Simulation summary

Formula & Symmetry & Case & Method & Remark & Formation enthalpy [eV] \\
\hline
BaIrO$_{6}$Rh & P312 & neutral F at an interstitial site ($\mathrm{F_{i}}$), 27-atom cell, from the pure elements & r2SCAN meta-GGA & - & -1.0 \\
PRuY & P$\bar{6}$2m & neutral Ru vacancy ($\mathrm{V_{Ru}}$), 27-atom cell, from the pure elements & DFT-LDA & doubtful: it includes the strain energy of another functional's geometry & 1.1 \\
Al$_{5}$Cu & P$\bar{6}$m2 & neutral Al vacancy ($\mathrm{V_{Al}}$) (site 2 of 3), 24-atom cell, Cu-rich & PET-OMAD-S (machine-learned potential) & - & 0.6 \\
HfN$_{2}$W$_{3}$ & P4mm & neutral W vacancy ($\mathrm{V_{W}}$) (site 3 of 3), 24-atom cell, from the pure elements & optPBE-vdW & doubtful: it includes the strain energy of another functional's geometry & -0.1 \\
Al$_{3}$As$_{4}$In$_{3}$N$_{2}$ & P3m1 & neutral In vacancy ($\mathrm{V_{In}}$) (next to 4 As), 36-atom cell, from the pure elements & PET-OMAD-S (machine-learned potential) & - & 1.3 \\
zircon-type CrLuO$_{4}$ & - & neutral O vacancy ($\mathrm{V_{O}}$), 36-atom cell, from the pure elements & DFT (PBEsol) & - & 4.3 \\
IrNi$_{5}$ & Amm2 & neutral Ni vacancy ($\mathrm{V_{Ni}}$) (site 3 of 5), 36-atom cell, Ni-rich & r2SCAN meta-GGA & - & 1.3 \\
Sn2Ge3Si3 & Amm2 & neutral Ge-on-Sn antisite, 32-atom cell, from the pure elements & TM & doubtful: it includes the strain energy of another functional's geometry & -0.2 \\
C$_{2}$SiTa & R3m & neutral Ta-on-Si antisite ($\mathrm{Ta_{Si}}$), 28-atom cell, from the pure elements & LAK & doubtful: it includes the strain energy of another functional's geometry & -0.5 \\
AgAu$_{2}$Mg$_{4}$Rh & R$\bar{3}$m & neutral Rh-on-Mg antisite ($\mathrm{Rh_{Mg}}$) (next to 3 Ag, 4 Au, 6 Mg and 1 Rh), 32-atom cell, from the pure elements & SevenNet-l3i5 (machine-learned potential) & - & 1.1 \\
Mo$_{3}$S$_{5}$Se$_{5}$W$_{2}$ & Cm & neutral Se-on-Mo antisite ($\mathrm{Se_{Mo}}$) (next to 1 S and 5 Se), 30-atom cell, from the pure elements & HSE06+D3(BJ) & doubtful: it includes the strain energy of another functional's geometry & 5.8 \\
Al$_{10}$Ba$_{7}$ & R$\bar{3}$m & neutral Ba vacancy ($\mathrm{V_{Ba}}$) (13-fold site), 34-atom cell, Ba-rich & DFT (PBEsol) & - & 2.0 \\